First-principles data

Q: What does r2SCAN+U give for MnTa2O6 (P42/mnm) (at 600 K)?
A: The cutoff frequency for 50% of the phonon heat transport in 100 nm grains is 83 1/cm and the cutoff frequency for 90% of the phonon heat transport in 100 nm grains is 296 1/cm.